According to B3LYP-D4/C-PCM, the second intermediate in the aqueous cleavage of the Ga-As bond of Ga(OH)2(H2O)-AsH2 (a cluster model of GaAs) by H3PO4 (4 further explicit waters, etchant at 1 mol/L, a path on which the metal first binds the new group; at this point: with the bond whole and a new group other than water on the metal) has a Ga–As distance to the leaving group of 2.477 Å.
At the B3LYP-D4/C-PCM level, the first intermediate in the aqueous cleavage of the Ga-As bond of Ga(OH)2(H2O)-AsH2 (a cluster model of GaAs) by acetic acid (3 further explicit waters, etchant at 1 mol/L, a path on which the metal first binds the new group; at this point: with the bond whole and no new group other than water on the metal) shows a Ga–As distance to the leaving group of 2.497 Å.
At the B3LYP-D4/C-PCM level, the third transition state in the aqueous oxidation of the Ga-As bond of Ga(OH)2(H2O)-AsH2 (a cluster model of GaAs) by H2O2 with H3O⁺ (3 further explicit waters, etchant at 1 mol/L, its parts already together, multistep oxidation; at this point: Ga-As breaks) shows a Ga–As distance to the leaving group of 2.911 Å and a magnitude of the imaginary frequency ν‡ of 60 cm^-1.
At the B3LYP-D4/C-PCM level, the second transition state in the aqueous cleavage of the Ga-As bond of Ga(OH)2(H2O)-AsH2 (a cluster model of GaAs) by acid hydrolysis with H3O⁺ (6 further explicit waters, etchant at 1 mol/L, hydrolysis; at this point: Ga-As breaks) shows a Ga–As distance to the leaving group of 3.125 Å and a magnitude of the imaginary frequency ν‡ of 48 cm^-1.
According to B3LYP-D4/C-PCM, intermediate 1 in the scission of the Ga-As bond of GaAs (cluster model GaCl2(H2O)-AsH2) by HCl in an aqueous medium (3 further explicit waters, etchant at 1 mol/L, its parts already together, a path on which the metal first binds the new group; at this point: with the bond whole and a new group other than water on the metal) has a Ga–As distance to the leaving group of 2.435 Å.
According to B3LYP-D4/C-PCM, the first intermediate in the aqueous oxidation of the Ga-As bond of Ga(OH)2(H2O)-AsH2 (a cluster model of GaAs) by H2O2 with H3O⁺ (3 further explicit waters, etchant at 1 mol/L, its parts already together, multistep oxidation; at this point: with the bond whole and no new group other than water on the metal after the oxidant has split) has a Ga–As distance to the leaving group of 2.451 Å.
According to B3LYP-D4/C-PCM, the first intermediate in the aqueous oxidation of the Ga-As bond of Ga(OH)2(H2O)-AsH2 (a cluster model of GaAs) by H2O2 (4 further explicit waters, etchant at 1 mol/L, multistep oxidation; at this point: with the bond whole and no new group other than water on the metal after the oxidant has split) has a Ga–As distance to the leaving group of 2.464 Å.
At the B3LYP-D4/C-PCM level, the 2nd intermediate of Ga-As scission in GaAs wet etching (etchant HF, water solvent, cluster model GaCl2(H2O)-AsH2) (3 further explicit waters, etchant at 1 mol/L, a path on which the metal first binds the new group; at this point: with the bond whole and a new group other than water on the metal) shows a Ga–As distance to the leaving group of 2.660 Å, a new-bond length d(Ga–F) of 1.860 Å and a new bond–leaving group bond angle of 84 °.